Simulation summary

amorphous In-Ga oxide (In:Ga = 1:2), Ga atom (bonded to 5 O at 1.84 to 2.10 Å), defect-free, quenched sample 4; r²SCAN with semicore states (remark: such values missed their lab check; a learned potential made the glass); ⁷¹Ga quadrupolar coupling constant C_Q 17.8 MHz
amorphous In-Ga-Zn oxide (In:Ga:Zn = 3:2:1), Ga atom (bonded to 5 O; to 6 O without the defect; 2.82 Å from the defect) at an O vacancy with one H 2.3 Å away (charge -1; as H on metal; the missing O was bonded to 2 In and 2 Ga; the metals nearest to the vacant site are In at 1.8 Å, Ga at 2.2 Å, In at 2.4 Å, Ga at 2.4 Å and In at 2.8 Å); r²SCAN (remark: such values missed their lab check; a learned potential made the glass; metals trap two of the electrons, and in HSE06 such forms are almost never as stable as charge +1); ⁷¹Ga quadrupolar coupling constant C_Q 26.4 MHz; asymmetry η$_{Q}$ of the quadrupole coupling tensor 0.15